Computed values

crystal	space group	system	method	remark	result
ordered PbZr0.5Ti0.5O3	R3m	P at the Ti position, with the pure elements as reservoirs	rev-vdW-DF2 with HSE06 band edges	not checked against measurements	ΔH_f (E_F = E_VBM + E_g/2) 4.58 eV; most stable charge state with the Fermi level at midgap 1 e
polar orthorhombic zirconium oxide	-	Pd in an interstitial position, with the pure elements as reservoirs	rev-vdW-DF2 with HSE06 band edges	a lower state may be missing; not checked against measurements	ΔH_f (E_F = E_VBM + E_g/2) 4.89 eV; most stable charge state with the Fermi level at midgap 0.00 e
c-indium sesquioxide	-	Rh at the In position, on the 8a site with 6 O neighbours at a mean 2.18 Å, with the pure elements as reservoirs	rev-vdW-DF2 with HSE06 band edges	not checked against measurements	ΔH_f (E_F = E_VBM + E_g/2) 1.76 eV; most stable charge state with the Fermi level at midgap 1 e
ScAl7N8	Cm	Mg on Sc's site, an ordered alloy, with the pure elements as reservoirs	rev-vdW-DF2 with HSE06 band edges	not checked against measurements	ΔH_f (E_F = E_VBM + E_g/2) 1.77 eV; most stable charge state with the Fermi level at midgap -1 e
α-GeTe	R3m	C on Te's site, with the pure elements as reservoirs	rev-vdW-DF2 with HSE06 band edges	not checked against measurements	ΔH_f (E_F = E_VBM + E_g/2) 2.89 eV; most stable charge state with the Fermi level at midgap -2 e
rhombohedral barium titanium oxide	-	C in an interstitial position, with the pure elements as reservoirs	HSE06 hybrid DFT	a lower state may be missing; not checked against measurements	ΔH_f (E_F = E_VBM + E_g/2) 1.78 eV; most stable charge state with the Fermi level at midgap 4 e; formation energy in the +4 charge state with the Fermi level at the valence band maximum -6.80 eV; formation energy in the +2 charge state with the Fermi level at the valence band maximum -0.95 eV; formation energy in the -1 charge state with the Fermi level at the valence band maximum 9.06 eV; formation energy in the -2 charge state with the Fermi level at the valence band maximum 12.79 eV
germanium-I	-	Na in an interstitial position, with the pure elements as reservoirs	HSE06 hybrid DFT	an unsure finite-size correction; a lower state may be missing; not checked against measurements	ΔH_f (E_F = E_VBM + E_g/2) 1.20 eV; most stable charge state with the Fermi level at midgap 1 e; formation energy in the +1 charge state with the Fermi level at the valence band maximum 0.82 eV
2H-tungsten(IV) selenide	P6_3/mmc	F in an interstitial position, with the pure elements as reservoirs	rev-vdW-DF2 with HSE06 band edges	a lower state may be missing; not checked against measurements	ΔH_f (E_F = E_VBM + E_g/2) -1.48 eV; most stable charge state with the Fermi level at midgap -1 e
ordered Hf0.5Zr0.5O2	P-1	W at the Zr position, an ordered alloy, with the pure elements as reservoirs	HSE06 hybrid DFT	a hybrid suits this metal reservoir poorly; not checked against measurements	ΔH_f (E_F = E_VBM + E_g/2) 5.21 eV; most stable charge state with the Fermi level at midgap 2 e; formation energy in the +2 charge state with the Fermi level at the valence band maximum -0.24 eV; formation energy in the +1 charge state with the Fermi level at the valence band maximum 2.59 eV; formation energy in the 0 charge state with the Fermi level at the valence band maximum 6.11 eV; formation energy in the -1 charge state with the Fermi level at the valence band maximum 11.34 eV
rutile tin(IV) oxide	P4_2/mnm	Ar in an interstitial position, with the pure elements as reservoirs	rev-vdW-DF2 with HSE06 band edges	a lower state may be missing; not checked against measurements	ΔH_f (E_F = E_VBM + E_g/2) 7.00 eV; most stable charge state with the Fermi level at midgap 0.00 e
zinc-blende GaSb	F-43m	interstitial Al, with the pure elements as reservoirs	HSE06 hybrid DFT	an unsure finite-size correction; a lower state may be missing; not checked against measurements	ΔH_f (E_F = E_VBM + E_g/2) 2.25 eV; most stable charge state with the Fermi level at midgap 1 e; formation energy in the +1 charge state with the Fermi level at the valence band maximum 1.81 eV
diamond (carbon)	-	substitutional Y dopant, with the pure elements as reservoirs	rev-vdW-DF2 with HSE06 band edges	not converged with the cell's size; not checked against measurements	ΔH_f (E_F = E_VBM + E_g/2) 15.91 eV; most stable charge state with the Fermi level at midgap -1 e